| formula | case | theory | remark | result |
|---|---|---|---|---|
| N_O point defect close to the interface of amorphous HfO2 on amorphous In3GaZn2O8 | 2.6 Å into the amorphous In3GaZn2O8 from interface 1, at a site bonded to 3 In + 1 Zn | HISS | one site in one model; includes a wider rearrangement of the stack; the same calculation in HSE06 missed its lab check | spacing of the (q/q−1) and (q+1/q) charge transition levels, U_eff = ε(q/q−1) − ε(q+1/q), at q = +1 0.40 eV; spacing of the (q/q−1) and (q+1/q) charge transition levels, U_eff = ε(q/q−1) − ε(q+1/q), at q = 0 -0.55 eV |
| C_i near the SiO2/4H-SiC(1-100) interface | 1.1 Å into the amorphous SiO2 from interface 1, bonded to 1 C + 1 O at charge +2, bonded to 1 O at charge -2 | TASK | one site in one model; includes a wider rearrangement of the stack; its rebonding leaves an atom further out short of a bond; the same calculation in HSE06 missed its lab check | spacing of the (q/q−1) and (q+1/q) charge transition levels, U_eff = ε(q/q−1) − ε(q+1/q), at q = +1 1.86 eV; spacing of the (q/q−1) and (q+1/q) charge transition levels, U_eff = ε(q/q−1) − ε(q+1/q), at q = 0 1.48 eV; spacing of the (q/q−1) and (q+1/q) charge transition levels, U_eff = ε(q/q−1) − ε(q+1/q), at q = -1 0.42 eV |
| an O vacancy near the interface of amorphous ZrO2 on amorphous SiO2 | 2.0 Å into the amorphous ZrO2 from interface 2, at a site bonded to 3 Zr | r2SCAN | one site in one model; not converged with the cell's size; a lower structure may be missing; the same calculation in HSE06 missed its lab check | spacing of the (q/q−1) and (q+1/q) charge transition levels, U_eff = ε(q/q−1) − ε(q+1/q), at q = +1 -0.34 eV |
| Al vacancy near the interface of SiO2 deposited on the polar faces of Al0.25Ga0.75N | 5.8 Å into the Al0.25Ga0.75N from interface 1, the metal face, (0001), of Al0.25Ga0.75N against SiO2, at a site bonded to 4 N | TASK | one site in one model; not converged with the cell's size; an unsure charge correction; the same calculation in HSE06 missed its lab check | spacing of the (q/q−1) and (q+1/q) charge transition levels, U_eff = ε(q/q−1) − ε(q+1/q), at q = -2 0.66 eV |
| V_O near the a-La2O3/a-SiO2 interface | 0.1 Å into the amorphous SiO2 from interface 2, at a site bonded to 2 La + 1 Si | r2SCAN | one site in one model; a nearby site is lower; a lower state of another sort isn't counted; includes a wider rearrangement of the stack; not converged with the cell's size; the same calculation in HSE06 missed its lab check | spacing of the (q/q−1) and (q+1/q) charge transition levels, U_eff = ε(q/q−1) − ε(q+1/q), at q = +1 -0.86 eV |
| near-interfacial V_Ge center in a HfO2-on-Ge(001) stack | 7.5 Å into the Ge from interface 1, the upper (001) face of Ge against HfO2, at a site bonded to 4 Ge | r2SCAN | one site in one model; a nearby site is lower; a lower state of another sort isn't counted; not converged with the cell's size; the same calculation in HSE06 missed its lab check | spacing of the (q/q−1) and (q+1/q) charge transition levels, U_eff = ε(q/q−1) − ε(q+1/q), at q = -1 0.05 eV |
| near-interfacial O_i defect in an a-Al2O3/a-InGaZn4O7 stack | 4.3 Å into the amorphous InGaZn4O7 from interface 1, bonded to 1 Ga + 1 In + 2 Zn at charge 0, bonded to 2 Al + 1 In + 1 Zn at charge -2 | r2SCAN | one site in one model; includes a wider rearrangement of the stack; the defect moves or rebonds away from this site; not converged with the cell's size; its depth differs with its charge; the same calculation in HSE06 missed its lab check | spacing of the (q/q−1) and (q+1/q) charge transition levels, U_eff = ε(q/q−1) − ε(q+1/q), at q = -1 -1.10 eV |
| Ga vacancy (V_Ga) near the heterojunction of pseudomorphic Al0.25Ga0.75N with GaN(0001) | 1.6 Å into the Al0.25Ga0.75N from interface 1, the Ga face, (0001), of GaN against Al0.25Ga0.75N, at a site bonded to 4 N | TASK | one site in one model; the same calculation in HSE06 missed its lab check | spacing of the (q/q−1) and (q+1/q) charge transition levels, U_eff = ε(q/q−1) − ε(q+1/q), at q = -1 0.37 eV; spacing of the (q/q−1) and (q+1/q) charge transition levels, U_eff = ε(q/q−1) − ε(q+1/q), at q = -2 0.50 eV |
| gallium vacancy near the interface of Al2O3 with the As-terminated (001) surface of In0.5Ga0.5As | 5.4 Å into the In0.5Ga0.5As from interface 1, the upper As-terminated (001) face of In0.5Ga0.5As against Al2O3, at a site bonded to 4 As | HSE06 | one site in one model; the defect moves or rebonds away from this site; this method missed its lab check | spacing of the (q/q−1) and (q+1/q) charge transition levels, U_eff = ε(q/q−1) − ε(q+1/q), at q = +2 -0.44 eV |
| Al_Hf point defect close to the interface of amorphous HfO2 on amorphous Al2O3 | 1.1 Å into the amorphous HfO2 from interface 2, at a site bonded to 6 O | TASK | one site in one model; includes a wider rearrangement of the stack; involves a charge at which the stack's own anions bond to each other; not converged with the cell's size; the same calculation in HSE06 missed its lab check | spacing of the (q/q−1) and (q+1/q) charge transition levels, U_eff = ε(q/q−1) − ε(q+1/q), at q = 0 0.53 eV |
| near-interfacial O_i defect in an a-HfO2/a-InGaZnO4 stack | 0.0 Å into the amorphous HfO2 from interface 1, bonded to 2 O at charge +2, bonded to 1 Ga + 1 Hf + 1 Zn at charge -2 | r2SCAN | one site in one model; includes a wider rearrangement of the stack; the defect moves or rebonds away from this site; its depth differs with its charge; the same calculation in HSE06 missed its lab check | spacing of the (q/q−1) and (q+1/q) charge transition levels, U_eff = ε(q/q−1) − ε(q+1/q), at q = +1 0.40 eV |
| N_O point defect close to the interface of amorphous Al2O3 on amorphous InGaZnO4 | 2.7 Å into the amorphous InGaZnO4 from interface 2, at a site bonded to 1 Ga + 2 In + 1 Zn | HISS | one site in one model; includes a wider rearrangement of the stack; the same calculation in HSE06 missed its lab check | spacing of the (q/q−1) and (q+1/q) charge transition levels, U_eff = ε(q/q−1) − ε(q+1/q), at q = +1 0.65 eV; spacing of the (q/q−1) and (q+1/q) charge transition levels, U_eff = ε(q/q−1) − ε(q+1/q), at q = 0 -1.47 eV |
| Si on Hf's site near the interface of monoclinic HfO2(001) on amorphous SiO2 | 5.8 Å into the monoclinic HfO2 from interface 1, at a site bonded to 7 O | TASK | one site in one model; the same calculation in HSE06 missed its lab check | spacing of the (q/q−1) and (q+1/q) charge transition levels, U_eff = ε(q/q−1) − ε(q+1/q), at q = -1 0.25 eV |
| Mg_Al point defect close to the interface of amorphous Al2O3 on amorphous InGa3Zn2O8 | 0.0 Å into the amorphous InGa3Zn2O8 from interface 1, at a site bonded to 5 O | HSE06 | one site in one model; involves a charge at which the stack's own anions bond to each other; this method missed its lab check | spacing of the (q/q−1) and (q+1/q) charge transition levels, U_eff = ε(q/q−1) − ε(q+1/q), at q = 0 -0.38 eV |
| interstitial O near the interface of amorphous SiO2 on amorphous InGaZnO4 | 5.7 Å into the amorphous InGaZnO4 from interface 1, bonded to 1 In + 1 O + 1 Zn at charge +2, bonded to 2 Ga + 1 In + 1 Zn at charge -2 | TASK | one site in one model; the defect moves or rebonds away from this site; not converged with the cell's size; an unsure charge correction; its depth differs with its charge; the same calculation in HSE06 missed its lab check | spacing of the (q/q−1) and (q+1/q) charge transition levels, U_eff = ε(q/q−1) − ε(q+1/q), at q = +1 -0.02 eV |
| N on O's site near the interface of amorphous HfO2 on amorphous InGaZn4O7 | 6.5 Å into the amorphous InGaZn4O7 from interface 2, at a site bonded to 1 Ga + 1 In + 2 Zn | TASK | one site in one model; includes a wider rearrangement of the stack; not converged with the cell's size; the same calculation in HSE06 missed its lab check | spacing of the (q/q−1) and (q+1/q) charge transition levels, U_eff = ε(q/q−1) − ε(q+1/q), at q = +1 -1.32 eV; spacing of the (q/q−1) and (q+1/q) charge transition levels, U_eff = ε(q/q−1) − ε(q+1/q), at q = 0 0.74 eV |
| nitrogen substituting for oxygen in amorphous indium gallium zinc oxide (In:Ga:Zn = 5:1:3) | at an O site originally bonded to Zn at 1.91 Å, Zn at 1.99 Å, In at 2.25 Å | DD-PBE0 | a learned potential made the glass; not checked against measurements, and a related check on crystals missed; a single hole may be bound too weakly; one site in one model | effective two-electron correlation energy (U_eff) -0.70 eV |
| near-interface V_W in a-Al2O3/1L WSe2 | 3.2 Å into the monolayer WSe2 from interface 2, at a site bonded to 6 Se | TASK | one site in one model; includes a wider rearrangement of the stack; the carrier is trapped on other atoms nearby; not converged with the cell's size; a broken-symmetry spin state; the same calculation in HSE06 missed its lab check | spacing of the (q/q−1) and (q+1/q) charge transition levels, U_eff = ε(q/q−1) − ε(q+1/q), at q = -2 0.02 eV; spacing of the (q/q−1) and (q+1/q) charge transition levels, U_eff = ε(q/q−1) − ε(q+1/q), at q = -3 0.89 eV |
| substitutional N on the O site near the interface of Al2O3 on GaN(0001) | 1.8 Å into the amorphous Al2O3 from interface 2, the N face, (000-1), of GaN against Al2O3, at a site bonded to 3 Al | HSE06 | one site in one model; a lower electronic state wasn't relaxed; includes a wider rearrangement of the stack; this method missed its lab check | spacing of the (q/q−1) and (q+1/q) charge transition levels, U_eff = ε(q/q−1) − ε(q+1/q), at q = +2 0.97 eV |
| an O vacancy near the interface of ZrO2/SiO2 on Si(001) | 0.1 Å into the amorphous ZrO2 from interface 3, the second interface of SiO2 with ZrO2, at a site bonded to 1 Si + 2 Zr | HSE06 | one site in one model; a lower structure may be missing; this method missed its lab check | spacing of the (q/q−1) and (q+1/q) charge transition levels, U_eff = ε(q/q−1) − ε(q+1/q), at q = +1 -1.82 eV |
| near-interface V_Si at SiO2/relaxed Si0.75Ge0.25(001) | 1.2 Å into the Si0.75Ge0.25 from interface 1, at a site bonded to 1 Ge + 1 O + 2 Si | HSE06 | one site in one model; includes a wider rearrangement of the stack; its rebonding leaves an atom further out short of a bond; not converged with the cell's size; this method missed its lab check | spacing of the (q/q−1) and (q+1/q) charge transition levels, U_eff = ε(q/q−1) − ε(q+1/q), at q = -1 0.09 eV |
| In_Hf point defect close to the interface of amorphous HfO2 on amorphous InGa3Zn2O8 | 1.8 Å into the amorphous HfO2 from interface 1, at a site bonded to 6 O | HSE06 | one site in one model; involves a charge at which the stack's own anions bond to each other; this method missed its lab check | spacing of the (q/q−1) and (q+1/q) charge transition levels, U_eff = ε(q/q−1) − ε(q+1/q), at q = 0 -0.69 eV |
| V_O near the a-La2O3/a-HfO2 interface | 2.3 Å into the amorphous La2O3 from interface 1, at a site bonded to 4 La | TASK | one site in one model; includes a wider rearrangement of the stack; a lower structure may be missing; the same calculation in HSE06 missed its lab check | spacing of the (q/q−1) and (q+1/q) charge transition levels, U_eff = ε(q/q−1) − ε(q+1/q), at q = +1 -0.07 eV |
| oxygen vacancy near the interface of (0001)-oriented Al0.25Ga0.75N with Al2O3 | 3.1 Å into the amorphous Al2O3 from interface 1, the Ga face, (0001), of Al0.25Ga0.75N against Al2O3, at a site bonded to 3 Al | TASK | one site in one model; not converged with the cell's size; a lower structure may be missing; the same calculation in HSE06 missed its lab check | spacing of the (q/q−1) and (q+1/q) charge transition levels, U_eff = ε(q/q−1) − ε(q+1/q), at q = +1 -0.95 eV |
| H interstitial near the interface of fully strained In0.5Ga0.5As on InP(001) | 3.1 Å into the In0.5Ga0.5As from interface 1, bonded to 1 As at charge +1, bonded to 1 Ga at charge -1 | HISS | one site in one model; the same calculation in HSE06 missed its lab check | spacing of the (q/q−1) and (q+1/q) charge transition levels, U_eff = ε(q/q−1) − ε(q+1/q), at q = 0 -0.67 eV |
| oxygen vacancy near the interface of (0001)-oriented GaN with HfO2 | 3.7 Å into the amorphous HfO2 from interface 1, the Ga face, (0001), of GaN against HfO2, at a site bonded to 3 Hf | r2SCAN | one site in one model; includes a wider rearrangement of the stack; not converged with the cell's size; a lower structure may be missing; the same calculation in HSE06 missed its lab check | spacing of the (q/q−1) and (q+1/q) charge transition levels, U_eff = ε(q/q−1) − ε(q+1/q), at q = +1 -0.61 eV |
| near-interface V_W in a-HfO2/1L WSe2 | 3.2 Å into the monolayer WSe2 from interface 1, at a site bonded to 6 Se | HISS | one site in one model; the carrier is trapped on other atoms nearby; not converged with the cell's size; the same calculation in HSE06 missed its lab check | spacing of the (q/q−1) and (q+1/q) charge transition levels, U_eff = ε(q/q−1) − ε(q+1/q), at q = -2 0.39 eV |
| interstitial H near the interface of Al2SiO5 on GaN(0001) | 2.3 Å into the amorphous Al2SiO5 from interface 2, the N face, (000-1), of GaN against Al2SiO5, bonded to 2 O at charge +1, bonded to 1 Al at charge -1 | r2SCAN | one site in one model; the H stays a proton, with its electrons on the stack's own atoms; the same calculation in HSE06 missed its lab check | spacing of the (q/q−1) and (q+1/q) charge transition levels, U_eff = ε(q/q−1) − ε(q+1/q), at q = 0 -3.07 eV |
| near-interface Si vacancy, HfO2/SiO2 on (001) Si0.75Ge0.25 strained to the Si lattice | 3.1 Å into the Si0.75Ge0.25 from interface 4, the lower (001) face of Si0.75Ge0.25 against SiO2, at a site bonded to 2 Ge + 2 Si | TASK | one site in one model; a nearby site is lower; a lower state of another sort isn't counted; not converged with the cell's size; the same calculation in HSE06 missed its lab check | spacing of the (q/q−1) and (q+1/q) charge transition levels, U_eff = ε(q/q−1) − ε(q+1/q), at q = 0 0.38 eV; spacing of the (q/q−1) and (q+1/q) charge transition levels, U_eff = ε(q/q−1) − ε(q+1/q), at q = -1 0.39 eV |
| N vacancy near the interface of SiO2 on Si3N4 (model 2) | 6.3 Å into the amorphous Si3N4 from interface 2, at a site bonded to 3 Si | HISS | one site in one model; the defect moves or rebonds away from this site; not converged with the cell's size; the same calculation in HSE06 missed its lab check | spacing of the (q/q−1) and (q+1/q) charge transition levels, U_eff = ε(q/q−1) − ε(q+1/q), at q = -1 1.51 eV; spacing of the (q/q−1) and (q+1/q) charge transition levels, U_eff = ε(q/q−1) − ε(q+1/q), at q = -2 -0.13 eV |
| O at an interstitial site in amorphous Ga-Zn oxide (Ga:Zn = 1:5 at. ratio) | at a site where it rests at charge 0 as a peroxide ion, with O bonded to Zn at 2.02 Å, Zn at 2.03 Å, Zn at 2.10 Å, and O bonded to Zn at 1.96 Å, Zn at 2.16 Å | HSE06 (relaxed in HSE06) | a learned potential made the glass; not checked against measurements, and a related check on crystals missed; one site in one model; a lower form exists; includes a lasting rearrangement of the glass | effective two-electron correlation energy (U_eff) -0.45 eV |